cubic Ta (Im-3m), [1-10] step on the (110) surface, single-layer height, without reconstruction by r2SCAN+rVV10 on rescaled PBEsol geometries (remark: not checked against measurements; run without spin, though a magnetic state lies lower; not resolved from the numerical error) => step interaction parameter A (E_int/L = A/w² for step length L and terrace width w) 43 meV Å
WSi2, [1-10] step on the (110) surface, C11b structure, unreconstructed, one layer high by LDA on rescaled PBEsol geometries (remark: not checked against measurements; not converged with the slab's thickness or the k-mesh; the unreconstructed terrace may be unstable against steps; not resolved from the numerical error) => step interaction parameter A (E_int/L = A/w² for step length L and terrace width w) -763 meV Å